{"formula": "Ge(100)-(2×1):H,SH (one of each per dimer, SH at the same end of every dimer in a row)", "case": "band of the Hf-Cl stretch of Cl bonded to Hf (the higher in wavenumber of 2 such; one mode per cell) at the reacting site after the step S-H* + HfCl4 → S-HfCl3* + HCl, computational cell 1.3 nm² in area", "xc": "PBEsol", "remark": "not checked against measurements; the product may have lower forms; rough, from few k-points", "infrared intensity (per cell, summed over both in-plane directions) [km/mol]": 6.8}
{"formula": "gas-phase fragmentation of MoF5(NiPr2) into separated NiPr2⁺ (isomerized) and MoF5⁻ ions by inelastic electron scattering", "xc": "ωB97M-V//ωB97X-D3(BJ)", "remark": "not checked against measurements; far from the other functionals", "thermochemical threshold energy at 0 K [eV]": 3.04}